First-principles data

NbZr2Si2 [No. 127], neutral zirconium vacancy, 30-atom cell | r²SCAN | DOS within ~0.4 eV of EF 0.523 states/eV per atom
Zr5Si3 [Fmmm], Al substituting for Si (9-fold site), 1 in 12 | HSEsol | DOS within ~0.4 eV of EF 0.680 states/eV per atom
Al2CuTi [No. 1] | OFR2 | DOS within ~0.4 eV of EF 0.646 states/eV per atom
Al6CoSi2 [No. 157], substitutional nickel on the silicon site, 1 in 12 | HSE | DOS within ~0.4 eV of EF 0.205 states/eV per atom
Zr3Hf2C2N3 [No. 8], neutral zirconium-on-hafnium antisite (next to 6 N), 30-atom cell | HSE | DOS within ~0.4 eV of EF 0.192 states/eV per atom
SnAg2La5 [No. 140], neutral lanthanum vacancy (14-fold site), 32-atom cell | r²SCAN | DOS within ~0.4 eV of EF 1.204 states/eV per atom
Pt2ScLa2 [No. 127] | GGA-PBEsol | DOS within ~0.4 eV of EF 1.018 states/eV per atom
GeSiC [No. 8] | rev-vdW-DF2 | DOS within ~0.4 eV of EF 0.110 states/eV per atom
Pd4La2P3 [No. 5], neutral palladium vacancy (4-fold site), 36-atom cell | HSE | DOS within ~0.4 eV of EF 0.208 states/eV per atom
Sr2Zn4Ga3Ge [C222], neutral Ge-on-Ga antisite (4-fold site), 30-atom cell | HISS | DOS within ~0.4 eV of EF 0.281 states/eV per atom
CoRh2LaB [No. 10], substitutional zinc on the cobalt site, 1 in 6 | GGA-PBEsol | DOS within ~0.4 eV of EF 0.541 states/eV per atom | DOS spin polarization near EF -30.00 % | total magnetic moment per cell 1.731 Bohr magnetons | largest atomic spin magnetic moment 0.464 Bohr magnetons
Ga4Rh5Ta [No. 123] | GGA-PBEsol | DOS within ~0.4 eV of EF 0.377 states/eV per atom
IrCo3Rh4Mn4Si4 [No. 215] | HSE | DOS within ~0.4 eV of EF 0.173 states/eV per atom | DOS spin polarization near EF 68.92 % | largest atomic spin magnetic moment 3.897 Bohr magnetons
Mo5WTa [No. 107], neutral molybdenum vacancy (site 4 of 5), 35-atom cell | HSE | DOS within ~0.4 eV of EF 0.457 states/eV per atom
RuCaBa2O6 [No. 225], substitutional cadmium on the calcium site, 1 in 4 | r²SCAN (remark: not the ground state) | DOS within ~0.4 eV of EF 0.340 states/eV per atom | DOS spin polarization near EF 97.45 % | total magnetic moment per cell 8 Bohr magnetons | largest atomic spin magnetic moment 1.220 Bohr magnetons
WP2 (tungsten diphosphide) [No. 12] | AM05 | DOS within ~0.4 eV of EF 0.320 states/eV per atom
CoCr3Nb2 [No. 166], neutral cobalt-on-niobium antisite, 24-atom cell | GGA-PBEsol | DOS within ~0.4 eV of EF 1.298 states/eV per atom | DOS spin polarization near EF -2.51 % | total magnetic moment per cell 0.100 Bohr magnetons | largest atomic spin magnetic moment 0.849 Bohr magnetons
Ti2Co3Ni4Al5 [P4mm] | HSE12s | DOS within ~0.4 eV of EF 0.344 states/eV per atom
Au3Ag7In2 [P3m1], neutral In vacancy (next to 3 Ag, 3 Au and 6 In), 48-atom cell | HSE12s | DOS within ~0.4 eV of EF 0.251 states/eV per atom
TaTi2ZrN4 [No. 10], substitutional vanadium on the tantalum site, 1 in 4 | r²SCAN | DOS within ~0.4 eV of EF 0.396 states/eV per atom | DOS spin polarization near EF 0.38 % | largest atomic spin magnetic moment 1.766 Bohr magnetons
Zn3CuHf4 [No. 123] | r²SCAN | DOS within ~0.4 eV of EF 0.684 states/eV per atom
Rh3Lu5 [No. 193] | GGA-PBEsol | DOS within ~0.4 eV of EF 0.671 states/eV per atom
ZrHf4Se8Te2 [No. 156] | r2SCAN+D3(BJ)-ATM | DOS within ~0.4 eV of EF 0.171 states/eV per atom
W3TaS3Se5 [No. 8], neutral native tantalum interstitial, 24-atom cell | BEEF-vdW (remark: doubtful: the cells may differ in a second way, such as a distortion that only some of them made, so their differences needn't come from the stated change) | DOS within ~0.4 eV of EF 0.279 states/eV per atom
AlCuPt2 [No. 123], substitutional germanium on the copper site, 1 in 8 | HSE | DOS within ~0.4 eV of EF 0.177 states/eV per atom
rock-salt hafnium monocarbide, substitutional gallium on the hafnium site, 1 in 16 | GGA-PBEsol | DOS within ~0.4 eV of EF 0.212 states/eV per atom
Ir2V [No. 141] | r2SCAN+D3(BJ)-ATM | DOS within ~0.4 eV of EF 0.703 states/eV per atom | DOS spin polarization near EF 29.00 % | largest atomic spin magnetic moment 0.550 Bohr magnetons
HfCo2Si2 [No. 139], substitutional aluminum on the silicon site, 1 in 10 | GGA-PBEsol | DOS within ~0.4 eV of EF 0.550 states/eV per atom
Al8Cu2IrRu [No. 89], substitutional silver on the copper site (next to 8 Al and 2 Ru), 1 in 8 | rev-vdW-DF2 | DOS within ~0.4 eV of EF 0.447 states/eV per atom
Al4Cu2Ir2Ru [No. 5], substitutional iron on the ruthenium site, 1 in 4 | r²SCAN | DOS within ~0.4 eV of EF 0.543 states/eV per atom | DOS spin polarization near EF -2.23 % | total magnetic moment per cell 4.474 Bohr magnetons | largest atomic spin magnetic moment 2.650 Bohr magnetons
TaNb2WS8 [Imm2], neutral S vacancy (site 3 of 4), 24-atom cell | r2SCAN+D3(BJ) | DOS within ~0.4 eV of EF 0.391 states/eV per atom
NiCuIr2 [No. 25] | TM | DOS within ~0.4 eV of EF 1.153 states/eV per atom